CaMg$_2$Cu$_4$ in I4/mcm, no. 140
functional: r²SCAN
remark: elastically unstable
elastic constant (C11): 106 GPa
elastic constant (C12): 37.7 GPa
elastic constant (C13): 55.9 GPa
elastic constant (C33): 100 GPa
elastic constant (C44): 22.2 GPa
elastic constant (C66): -2.2 GPa

CaFeV(P$_2$O$_7$)$_2$ in P1, no. 1
functional: r2SCAN+U
electron mass (along a): 41 m_e

NiSi$_{64}$ in P$\bar{4}$3m, no. 215
functional: r²SCAN
distance to the next valence band: 0.00 eV

Rh4CuGa5 in P4/mmm
functional: r²SCAN
plasma frequency: 4.14 eV
rms Fermi velocity: 5.77 ×10⁵ m/s
resistivity times mean free path: 18.3 ×10⁻¹⁶ Ω m²
lowest plasma frequency: 4.07 eV
highest plasma frequency: 4.18 eV
resistivity times mean free path along best axis: 17.9 ×10⁻¹⁶ Ω m²

CoTe4V in P2/m, No. 10
functional: r2SCAN+rVV10
states at the Fermi level: 0.62 per eV per atom

Bi$_2$V$_3$S$_6$ in P6$_3$/mcm, no. 193
functional: r²SCAN
net moment: 0.00 μB per atom

Rb$_2$CeSnSe$_4$ in P2/m, no. 10
functional: r2SCAN+rVV10
energy of formation: -1.41 eV per atom

YIr$_2$Ga$_2$ in I4/mmm, no. 139
functional: r²SCAN
wavelength (dip in reflectance): 440 nm
reflectance (dip in reflectance): 51 %

Ba$_3$Ag$_4$In$_2$ in C2/m, no. 12
functional: r²SCAN
permittivity at 633 nm (ε1): -7.3
permittivity at 633 nm (ε2): 11

ZrRhPdSn in F$\bar{4}$3m, no. 216
functional: r²SCAN
unscreened plasma energy of free electrons: 3.65 eV
lowest plasmon: 14.38 eV
sunlight absorbed by an opaque piece: 51 %
daylight through a 10 nm film: 25 %
mean interband ε2 from 800 to 2500 nm: 25

Cr$_3$Sb(PO$_4$)$_6$ in P1, no. 1
functional: r2SCAN+U
bulk over shear modulus: 1.39
longitudinal sound speed: 6.22 km/s
transverse sound speed: 3.77 km/s
mean sound speed: 4.17 km/s
Debye temperature: 535 K
minimum lattice thermal conductivity: 1.4 W/(m K)

Sc$_9$MgIn$_2$ in P4/mmm, no. 123
functional: r²SCAN
energy of formation: -0.23 eV per atom